Q: What does r²SCAN+rVV10 on rescaled rev-vdW-DF2 geometries give for an adsorbed F atom on CoSi2(110) with mixed Co–Si termination (1.2 F atoms per nm², energetically preferred site) (remark: the same calculation in rev-vdW-DF2 missed its lab check on pure metals)?
A: The E_ads of F vs. HF(g) − ½ H2(g), negative if exothermic is -1.30 eV.

Task: estimate the ωB97M-V//r²SCAN+rVV10 result for the reaction InCH3(g) → InCH3* (adsorption of a growth species) on GaSb(110) surface without adsorbates (1.58 nm² slab cell) (remark: not checked against measurements).
Answer: adsorbate binding energy E_b (negative if bound) -1.61 eV

Task: estimate the RPBE//r²SCAN+rVV10 result for the reaction P2(g) → P2* (adsorption of a growth species) on clean GaAs(110) (1.35 nm² cell) (remark: not checked against measurements).
Answer: adsorbate binding energy E_b (negative if bound) -0.35 eV

Task: estimate the ωB97M-V//r²SCAN+rVV10 result for the reaction GaCH3(g) → GaCH3* (adsorption of a growth species) on AlN(000-1):H (H coverage of 3/4 monolayer, surface supercell of 1.00 nm²) (remark: not checked against measurements).
Answer: adsorbate binding energy E_b (negative if bound) -1.17 eV

Q: What does r²SCAN+rVV10 give for one CH4 molecule on free-standing graphene with a six-atom hole (one ring) (remark: r2SCAN+rVV10 missed its lab check on the few such cases measured; the molecule can also react with the sheet)?
A: The energy of physisorption (negative if energetically favourable) is -0.143 eV.

Q: What does RPBE on rescaled rev-vdW-DF2 geometries give for atomic S on the Si/Ti-terminated TiSi(210) surface (axes b < c < a, 1.0 S atoms/nm², most stable site) (remark: the same calculation in rev-vdW-DF2 missed its lab check on pure metals)?
A: The adsorption energy of S relative to H2S(g) − H2(g) (negative = exothermic) is -1.57 eV.

Q: What does RPBE//r²SCAN+rVV10 give for the reaction InCl(g) → InCl* (adsorption of a growth species) on clean InP(001)-2×4 with mixed dimers (periodic cell with a 2.77 nm² cross section) (remark: not checked against measurements)?
A: The E_ad (negative if bound) is -0.59 eV.

Task: estimate the BEEF-vdW on rescaled rev-vdW-DF2 geometries result for Cl/NbSi2(10-12) (Si-terminated surface) (1.0 Cl atoms per nm², energetically preferred site) (remark: the same calculation in rev-vdW-DF2 missed its lab check on pure metals; a host atom moved far off its site).
Answer: E_ads of Cl vs. HCl(g) − ½ H2(g), negative if exothermic -1.21 eV

Task: estimate the r²SCAN+rVV10 result for the reaction As2(g) → As2* (adsorption of a growth species) on clean InSb(110) (1.80 nm² cell) (remark: not checked against measurements; includes a rearrangement of the surface).
Answer: adsorbate binding energy E_b (negative if bound) -1.39 eV

Q: What does rev-vdW-DF2 on r²SCAN+rVV10 geometries give for an isolated CO2 molecule on free-standing 1L h-BN with an 16-atom pyrene-type pore whose 10 rim atoms are each bonded to one H (relaxed defect asymmetric between its two sides, one designated the upper) (remark: r2SCAN+rVV10 missed its lab check on the few such cases measured)?
A: The upper-side physisorption binding energy, negative if binding is favourable is -0.218 eV.